Computed values

r2SCAN run on Cr2Ce5S12 (C2/m) finished: D(EF) = 1.04 per eV per atom
r²SCAN+U run on Ca2TiTaO6 (P21/m) finished: largest magnetic moment from the spin density integrated over an atomic sphere = 0.66 μB, energy by which the best altermagnetic configuration is favored over the best non-altermagnetic one = -7.4 meV per magnetic atom
r2SCAN run on Ag3Zn2F8 (C2/m) finished: shear modulus G = 10.9 GPa, Young's modulus of elasticity = 29.1 GPa, transverse contraction ratio = 0.34, density = 5.36 g/cm3, modulus of hydrostatic compression = 10.7 GPa, universal anisotropy = 14
r²SCAN+rVV10 run on Al2TlNaCl8 (R-3) finished: shear modulus G = 8.6 GPa, Young's modulus of elasticity = 22.3 GPa, transverse contraction ratio = 0.29, density = 3.02 g/cm3, modulus of hydrostatic compression = 17.9 GPa, universal anisotropy = 0.14
r2SCAN run on Ir5Sc2Sb (Pbam) finished: plasma frequency ωp = 2.16 eV, root mean square (RMS) electron velocity on the Fermi surface = 2.42 ×10⁵ m/s, resistivity–mean free path product (ρλ) = 28.5 ×10⁻¹⁶ Ω m², ħω_p,min = 2.00 eV, largest principal value of ωp = 2.41 eV, resistivity × MFP along the best axis = 22.3 ×10⁻¹⁶ Ω m²
r²SCAN+U shifted to the HSE06 gap run on CsCo(SO4)2 (P-1) finished: index of refraction at 589 nm along a principal axis tilted 53° from a = 1.76, refractive index at 589 nm in a direction 45° from the b axis = 1.82, index of refraction at 589 nm along a principal axis tilted 37° from a = 2.07
r²SCAN+rVV10 run on AuKCsP (P21/m) finished: average electron effective mass = 0.35 m0
r2SCAN run on Rh3MnSr2Ge4 (P-4m2) finished: Fermi-level DOS projected onto Sr 4d orbitals (per eV per Sr atom) = 0.43, Fermi-level DOS projected onto Mn 3d orbitals (per eV per Mn atom) = 0.68, Fermi-level DOS projected onto Rh 4d orbitals (per eV per Rh atom) = 0.79, Fermi-level DOS projected onto Ge 4s orbitals (per eV per Ge atom) = 0.053, Fermi-level DOS projected onto Ge 4p orbitals (per eV per Ge atom) = 0.52
r²SCAN+rVV10 run on AuYSrTe2S (Cmcm) finished: occupation n_4d per Y atom = 1.9, occupation n_5d per Au atom = 9.7, occupied Au 5d band centre relative to the VBM = -4.31 eV, occupation n_5s per Te atom = 1.8, occupied Te 5s band centre relative to the VBM = -11.13 eV, occupation n_5p per Te atom = 4.8
r2SCAN run on PdLa2N2 (I4/mmm) finished: mn* parallel to the (001) plane = 0.77 m0, electron effective mass along c = 0.19 m0
r²SCAN shifted to the HSE06 gap run on IrCdBa2O6 (Fm-3m) finished: long-wavelength refractive index = 2.38, optical permittivity ε_opt = 5.67, index of refraction at 589 nm = 2.72, direct absorption onset at α = 1 μm⁻¹ = 2.31 eV, calculated blueshift of the absorption onset from the bandgap = 0.27 eV, direct absorption onset at α = 10 μm⁻¹ = 2.47 eV
r2SCAN run on Mo3ZrB2C2 (Amm2) finished: average interband ε₂ between 800 and 2500 nm = 42